crystal, space group, case, functional, remark, result, experiment
VAl, P4/mmm, -, GGA-PBE, -, N(E) within ~0.2 eV of E_F 0.723 states/eV per atom; average Fermi velocity 3.588 10⁵ m/s; elastic constant C11 309.3 GPa; elastic constant C12 27.76 GPa; elastic constant C13 97.31 GPa; elastic constant C33 234.0 GPa, -
ordered GaAl0.5In0.5NAs, P3m1, -, WC, -, N(E) within ~0.2 eV of E_F 0.199 states/eV per atom, -
LaYTe6, -, two-dimensional structure, GGA-PBEsol, -, N(E) within ~0.2 eV of E_F 0.240 states/eV per atom, -
ordered Ba0.5Sr0.5TaO3, P4/mmm, -, BLYP, -, N(E) within ~0.2 eV of E_F 0.255 states/eV per atom, -
HfTaN2, P-6m2, at 6 GPa, GGA-PBEsol, -, N(E) within ~0.2 eV of E_F 0.313 states/eV per atom; average Fermi velocity 5.062 10⁵ m/s, -
Zr2TiPdSi4, Pm, +4.5% uniaxial strain along [001], optB86b-vdW, -, N(E) within ~0.2 eV of E_F 0.433 states/eV per atom, -
NiAs-type MoN, -, +2% uniaxial strain along [1-100], RPBE, "doubtful: the k-mesh, or the interpolation on it, may be too coarse", N(E) within ~0.2 eV of E_F 0.483 states/eV per atom; average Fermi velocity 6.692 10⁵ m/s, -
ReMoTe4, P-6m2, -, GGA-PBE, -, N(E) within ~0.2 eV of E_F 0.646 states/eV per atom, -
WHfCN, R3m, -, MS2, -, N(E) within ~0.2 eV of E_F 0.294 states/eV per atom; average Fermi velocity 6.861 10⁵ m/s, -
Pb4C3Ge, P-4m2, -2% biaxial strain in the (001) plane, GGA-PBEsol, -, N(E) within ~0.2 eV of E_F 0.202 states/eV per atom; mean biaxial stress (tension positive) -1.742 GPa, -
HfNbO4, P-4m2, +2% uniaxial strain along [001], GGA-PBE, -, N(E) within ~0.2 eV of E_F 0.653 states/eV per atom, -
delta-TiN, -, -, DFT-LDA, -, N(E) within ~0.2 eV of E_F 0.392 states/eV per atom; average Fermi velocity 7.416 10⁵ m/s; Hill shear modulus 215.6 GPa; VRH Young's modulus 528.6 GPa; elastic constant C11 697.6 GPa; elastic constant C12 133.2 GPa, "shear modulus = 173 GPa (Brillouin scattering), Young's modulus = 350 GPa, C11 = 625 GPa (cubic), C12 = 165 GPa (cubic)"
PtPdSi2, Pmn21, -1% biaxial strain in the (010) plane, GGA-PBEsol, -, N(E) within ~0.2 eV of E_F 0.256 states/eV per atom; E(ε) − E(0) 2.800 meV/atom; mean biaxial stress (tension positive) -2.842 GPa, -
Sn2PbSi, R3m, on the lattice of Sn2GeSi, GGA-PBE, -, N(E) within ~0.2 eV of E_F 0.095 states/eV per atom, -
Si5C3Ge2, I-4m2, +2.4% uniaxial strain along [001], DFT-LDA, -, N(E) within ~0.2 eV of E_F 0.237 states/eV per atom, -
tetragonal CsO2, -, -, DFT-LDA, -, N(E) within ~0.2 eV of E_F 2.025 states/eV per atom; average Fermi velocity 1.057 10⁵ m/s, -
MgZnS2, P4/mmm, -, DFT-LDA, -, N(E) within ~0.2 eV of E_F 0.173 states/eV per atom; average Fermi velocity 2.576 10⁵ m/s, -
FeCo7, Pmm2, -, DFT-LDA, -, N(E) within ~0.2 eV of E_F 1.036 states/eV per atom; spin polarisation in the vicinity of the Fermi level -52.40 %; highest spin moment of any atom 2.314 μ_B, -
TiVTe4, -, two-dimensional structure, GGA-PBEsol, -, N(E) within ~0.2 eV of E_F 0.602 states/eV per atom; spin polarisation in the vicinity of the Fermi level 28.71 %; highest spin moment of any atom 1.121 μ_B, -
rocksalt ZnTe, Fm-3m, on the lattice of MnTe, SCAN, -, N(E) within ~0.2 eV of E_F 0.487 states/eV per atom; average Fermi velocity 5.968 10⁵ m/s, -
TiSi, Cmmm, -0.8% uniaxial strain along [001], LDA (VWN), -, N(E) within ~0.2 eV of E_F 0.573 states/eV per atom, -
NaMoO3, R-3c, started as R-3c, GGA-PBEsol, -, N(E) within ~0.2 eV of E_F 0.215 states/eV per atom, -
NbTiV2Si4, Pmmm, -2% biaxial strain in the (010) plane, GGA-PBEsol, -, N(E) within ~0.2 eV of E_F 0.602 states/eV per atom; mean biaxial stress (tension positive) -7.732 GPa, -
NiZn, Pm-3m, on the lattice of AgZn, GGA-PBE, -, N(E) within ~0.2 eV of E_F 0.715 states/eV per atom; average Fermi velocity 3.920 10⁵ m/s; highest spin moment of any atom 0.000 μ_B, -